Computed values

r²SCAN predicts that ordered CuIn0.5Ga0.5Se0.5S1.5 (Cm, No. 8) has an effective mass of electrons of 0.11 m0. vdW-DF2 predicts that Mg5NbO6 (C2/m, No. 12) (remark: doubtful: a missing or small moment may come from starting with too little spin, or none) has a density of states N(E) averaged over approximately EF ± 0.4 eV of 0.618 states/eV per atom. HSE06 predicts that CoGe2 (cobalt digermanide) (I4/mcm, No. 140) has a heat of formation of 0.1 eV per atom. PBEsol gives Al2CS (P-4m2, No. 115) a direction-averaged hole mass mh (harmonic mean) of 0.450 m0, a Voigt–Reuss–Hill shear modulus of 66.66 GPa, an isotropic Young's modulus in the Voigt–Reuss–Hill (VRH) scheme of 168.3 GPa, a c11 of 245.8 GPa and a c12 of 26.20 GPa. r2SCAN+SOC gives BaLaAgS3 (Cmcm) a calculated minimum direct band gap of 2.458 eV. r²SCAN predicts that MgLa2TiO6 (C2/m, No. 12) has a heat of formation of -3.6 eV per atom. PBEsol predicts that LiNbOsSn (F-43m, No. 216) has a static εr of 45. HSEsol gives RaN2 (C2/c, No. 15) (remark: without LO-TO splitting) a highest optical phonon frequency at Γ of 1687 1/cm. r²SCAN predicts that ordered Ga0.625Al0.375P0.625As0.375 (P3m1, No. 156) has a lowest optical phonon frequency at Γ (imaginary shown as negative) of 35.68 1/cm, a lattice thermal conductivity (κxx + κyy + κzz)/3 at 300 K of 39.33 W/mK, a phonon thermal conductivity κph in the plane normal to c at 300 K of 46.94 W/mK and a Tr(κL)/3 at 300 K with zero isotopic mass variance of 40.28 W/mK. PET-OMAD-S (machine-learned potential) predicts that CsNa2InCl6 (R3, No. 146) has a Voigt–Reuss–Hill shear modulus of 7.33 GPa, an isotropic Young's modulus in the Voigt–Reuss–Hill (VRH) scheme of 19.03 GPa, a c11 of 24.54 GPa, a c12 of 10.91 GPa, a c13 of 9.89 GPa and a c33 of 31.21 GPa. r²SCAN gives Al2Cu (C2/m, No. 12) a density of states N(E) averaged over approximately EF ± 0.2 eV of 0.290 states/eV per atom, an orientationally averaged unscreened plasma frequency of 8.342 eV and an orientation-averaged ρλ product of 8.295 10⁻¹⁶ Ω m². PBEsol predicts that SrScZn2Ga2 (P-3m1) has a heat of formation of -0.5 eV per atom. PET-OMAD-S+D3(BJ) (machine-learned potential) gives wurtzite gallium(III) arsenide (biaxial ε∥ = +3%, (11-20) plane) a strain energy per atom of 17.38 meV per atom and a direction-averaged in-plane stress σip (positive for tension) of 4.069 GPa. HISS predicts that Eu2Au4ZnGaIn2 (C222, No. 21) has a calculated Eg of 0.0 eV. HSE06 gives ordered Ge0.3Si0.7 (Imm2, No. 44) (+1% uniaxial strain parallel to [010]) a cell volume per atom of 21 A^3/atom. PBEsol predicts that Ta3AuZn2 (P4/mmm, No. 123) (at the lattice parameters of Ta3CuZn2) has a lowest optical phonon frequency at Γ (imaginary shown as negative) of 81.43 1/cm. r²SCAN predicts that BaPtO3 (barium platinate) (Cmcm, No. 63) has a heat of formation of -1.6 eV per atom. LDA predicts that K3AuS2 (R-3c, No. 167) has an effective mass of electrons of 0.49 m0. PBEsol gives SrCa2Au3 (P4/mmm) a calculated Eg of 0.0 eV. HSEsol predicts that TiCrSi3C5 (P3m1) has a cell volume per atom of 11 A^3/atom. r2SCAN+SOC predicts that Ba4Mg3ZnGe4 (I-42m) (remark: doubtful: it includes the strain energy of another functional's geometry) has a formation energy referenced to the P4/nmm phases of BaMgGe and BaZnGe of 7.530 meV per atom. PBEsol gives V6C3N (R3, No. 146) (remark: without LO-TO splitting) a highest optical phonon frequency at Γ of 723 1/cm. PET-MAD-S 1.6 (machine-learned potential) gives Pd2B (Pnnm) (-1.2% biaxial strain in the (100) plane) (remark: without LO-TO splitting) a highest optical phonon frequency at Γ of 576 1/cm. r²SCAN predicts that NbAs (niobium arsenide) (P-6m2, No. 187) has a density of states N(E) averaged over approximately EF ± 0.2 eV of 0.181 states/eV per atom, a mean Fermi velocity ⟨vF⟩ of 3.691 10⁵ m/s, an orientationally averaged unscreened plasma frequency of 1.970 eV, an intraband plasma frequency ωp (E ∥ ab) of 1.699 eV, a Drude ħω_p (c-axis component) of 2.422 eV and an orientation-averaged ρλ product of 52.63 10⁻¹⁶ Ω m². PBEsol gives arsenopyrite-type FeAsTe a cell volume per atom of 17 A^3/atom. r²SCAN gives Sr2Ag2Al (Immm, No. 71) (remark: without LO-TO splitting) a highest optical phonon frequency at Γ of 222 1/cm. PET-MAD-S 1.6 (machine-learned potential) gives CsSbTe2 (R3m, No. 160) a c44 of 16.15 GPa, a ν_VRH of 0.283, a longitudinal wave velocity of the polycrystalline aggregate of 2.782 km/s, a shear sound speed (polycrystalline) of 1.530 km/s and a θD from elastic constants of 148.4 K. r²SCAN gives Hf2TiCoV4Ge4 (Amm2, No. 38) a density of states N(E) averaged over approximately EF ± 0.4 eV of 0.678 states/eV per atom. WC gives Pd4Si (Cmmm, No. 65) a density of states N(E) averaged over approximately EF ± 0.2 eV of 0.445 states/eV per atom. rVV10 predicts that HgB2C8N8 (P-3m1, No. 164) (biaxial ε∥ = -3%, (0001) plane) (remark: without LO-TO splitting) has a highest optical phonon frequency at Γ of 2274 1/cm. r²SCAN predicts that ordered Mg0.5Cd0.25Zn0.25Se (P-4m2, No. 115) (biaxial ε∥ = -1%, (110) plane) has a unit-cell parameter a of 4.190 Å, a unit-cell edge length c of 11.76 Å, a density ρ of 4.363 g cm⁻³, a ⟨dNN⟩ of 2.540 Å, a shortest Cd–neighbor distance in the first coordination shell of 2.637 Å and a maximum first-shell bond length around cadmium of 2.637 Å. LDA predicts that CaAlNi4 (F-43m) (remark: doubtful: it includes the strain energy of another functional's geometry) has a heat of formation of -0.3 eV per atom.